Computed values

Within r2SCAN+rVV10 with HSE06 band edges, a cubic AgBr(110)/orthorhombic BaZnF4(010) junction is found to have a hole barrier from AgBr into BaZnF4 of 3.54 eV and an electron barrier from BaZnF4 into AgBr of -1.68 eV.
I41/amd TiO2(101) on R-3m MgB9N(10-11) was studied in r2SCAN+rVV10 with HSE06 band edges, where its hole barrier from TiO2 into MgB9N equals -2.06 eV and its electron barrier from MgB9N into TiO2 equals -0.818 eV.
a hexagonal MgTe(10-10)/tetragonal La2O2Te(101) junction was studied in r2SCAN+rVV10 with HSE06 band edges, where its hole barrier from MgTe into La2O2Te equals -0.317 eV and its electron barrier from La2O2Te into MgTe equals 0.179 eV.
Within r2SCAN+rVV10 with HSE06 band edges, a tetragonal BiOCl(001)/rhombohedral SbI3(01-12) junction is found to have a hole barrier from BiOCl into SbI3 of -2.09 eV and an electron barrier from SbI3 into BiOCl of -0.917 eV.
a cubic ZnAl2O4(110)/cubic Cu3NbSe4(110) junction was studied in r2SCAN+rVV10 with HSE06 band edges, where its hole barrier from ZnAl2O4 into Cu3NbSe4 equals -2.85 eV and its electron barrier from Cu3NbSe4 into ZnAl2O4 equals 1.04 eV.
Within r2SCAN+rVV10 with HSE06 band edges, P42/mnm ZnSb2O6(100) on Fm-3m PbTe(100) is found to have a hole barrier from ZnSb2O6 into PbTe of -3.19 eV and an electron barrier from PbTe into ZnSb2O6 of -0.765 eV.
Within r2SCAN+rVV10 with HSE06 band edges, a trigonal SiO2(10-10)/rhombohedral NdAlO3(10-14) junction (remark: 4f levels left out) is found to have a hole barrier from SiO2 into NdAlO3 of -1.59 eV and an electron barrier from NdAlO3 into SiO2 of 0.596 eV.
Within r2SCAN+rVV10 with HSE06 band edges, a monoclinic Cu2GeSe3(010)/orthorhombic CaTiO3(001) junction is found to have a hole barrier from Cu2GeSe3 into CaTiO3 of 3.22 eV and an electron barrier from CaTiO3 into Cu2GeSe3 of -0.220 eV.
a tetragonal LaOCl(001)/tetragonal ThOS(001) junction was studied in r2SCAN+rVV10 with HSE06 band edges, where its hole barrier from LaOCl into ThOS equals -1.40 eV and its electron barrier from ThOS into LaOCl equals 2.36 eV.
a cubic MgS(100)/rhombohedral NaInS2(10-14) junction was studied in r2SCAN+rVV10 with HSE06 band edges, where its hole barrier from MgS into NaInS2 equals 0.357 eV and its electron barrier from NaInS2 into MgS equals 1.39 eV.
a cubic BaTe(100)/rhombohedral B(01-12) junction was studied in r2SCAN+rVV10 with HSE06 band edges, where its hole barrier from BaTe into B equals -0.905 eV and its electron barrier from B into BaTe equals -0.914 eV.
Within r2SCAN+rVV10 with HSE06 band edges, a cubic NaF(100)/cubic MgSe2(100) junction is found to have a hole barrier from NaF into MgSe2 of -2.65 eV and an electron barrier from MgSe2 into NaF of 3.52 eV.
Within r2SCAN+rVV10 with HSE06 band edges, a cubic NaCl(100)/β-KBiS2(10-11) junction is found to have a hole barrier from NaCl into KBiS2 of -2.76 eV and an electron barrier from KBiS2 into NaCl of 2.24 eV.
Within r2SCAN+rVV10 with HSE06 band edges, a cubic CaF2(111)/tetragonal BiOBr(001) junction is found to have a hole barrier from CaF2 into BiOBr of -1.71 eV and an electron barrier from BiOBr into CaF2 of 4.99 eV.
Within r2SCAN+rVV10 with HSE06 band edges, an orthorhombic CaTiO3(100)/monoclinic SrNb2O6(010) junction, lattice match 2 is found to have a hole barrier from CaTiO3 into SrNb2O6 of 0.305 eV and an electron barrier from SrNb2O6 into CaTiO3 of -0.279 eV.
Within r2SCAN+rVV10 with HSE06 band edges, a monoclinic As2S3(010)/orthorhombic Zn2SnO4(010) [spinel (110)] junction is found to have a hole barrier from As2S3 into Zn2SnO4 of 0.933 eV and an electron barrier from Zn2SnO4 into As2S3 of 0.822 eV.